Crystal, Space group, Case, Method, Result
WMo2VS8, P3m1, -, TM, density of states within about 0.4 eV of the Fermi level 0.135 states/eV per atom; spin polarisation near the Fermi level -30.30 %; largest spin moment on one atom 0.802 μB
La3IrNi2Sn3, P-62m, "(10-10) surface, 12.8 Å film", r2SCAN+rVV10, surface energy 1.34 J/m²
Mo4S2Te3Se3, Pm, -, rev-vdW-DF2, hole mass (harmonic mean over directions) 1.236 m_e
TaIr, Pmma, -, r2SCAN+rVV10, density of states within about 0.4 eV of the Fermi level 0.727 states/eV per atom
Sr2Si3, Cmcm, -, GGA-PBEsol, formation energy -0.45 eV per atom
Pt2AgB(110), P2_1/m, 12.5 Å thick layer, HSE, density of states within about 0.2 eV of the Fermi level 0.230 states/eV per atom
NbPtS2Se2, Pm, -, HSEsol, computed band gap 0.00 eV
Mg4AgGa5, P4/mmm, -, GGA-PBEsol, volume 18.0 Å³ per atom
Cu3AgO4, Fmmm, -, GGA-PBEsol, volume 11.5 Å³ per atom
Zr3O, P6_322, "point defect Cl_O, site fraction 1/6", GGA-PBEsol, density of states within about 0.4 eV of the Fermi level 0.702 states/eV per atom
WMoSSe2Te, P3m1, "point defect Se_Te[0] (site 1 of 2), 48-site supercell, all Δμ = 0 relative to the elemental phases", MACE-MPA-0+D3(BJ) (machine-learned potential), formation energy -1.09 eV
LiLuSeS, P1, -, HISS, hole mass (harmonic mean over directions) 0.651 m_e; shear modulus (Hill average) 31.24 GPa; Young's modulus (Hill average) 77.73 GPa; highest zone-centre vibration of the computed cell 289.6 cm⁻¹; energy of mixing from LiLuS2 and LiLuSe2 in the R-3m structure 6.595 meV/atom; Poisson's ratio (Hill average) 0.244